When YCd4SbS4 (P4/mmm) is calculated with HSE06, the theoretical band gap is 0.00 eV.
We ran PBEsol on MgCd₃ (Pm3̄m, #221) and found that its theoretical band gap is 0.00 eV. Experimentally, MgCd3 (DO_19, P63/mmc) has a band gap of 0 eV (a metal, no gap).
When neutral interstitial hydrogen in CaMg₂Bi₂ (P3̄m1, #164) (periodic cell with 30 atoms) is calculated with PBEsol, the theoretical largest spacing between adjacent energy levels near the Fermi level is 0.553 eV and the theoretical ε(lowest unoccupied) − ε(highest occupied) is 0.000 eV.
When 2H-VTe₂ is calculated with rev-vdW-DF2, the density of states at the Fermi energy is 0.369 states/eV per atom, the spin polarization near the Fermi level is -49.32 % and the max. atomic spin moment m_s is 0.866 μB.
When the (101̄1) A-La₂O₃ surface (8.9-Å-thick slab) is calculated with HSE06@PBE, the E_vac − E_CBM is 0.95 eV. As measured, La2O3 (P-3m1) has an electron affinity of 1.9 eV.
We ran HSE06@PBE on a free-standing 2D crystal of NbOBrI (C2, #5) (number of layers: 1) and found that its theoretical band gap is 1.64 eV.
We ran r2SCAN on VPtNi (Pmmm, #47) and found that its theoretical band gap is 0.00 eV.
When a free-standing 2D crystal of γ-In₂S₃ (P3̄m1, #164) (2 monolayers) is calculated with PBE+D3(BJ), the avg. NN distance r_NN is 2.581 angstrom, the thickness between the outermost atoms is 15.00 angstrom and the average spacing between adjacent layers is 8.962 angstrom.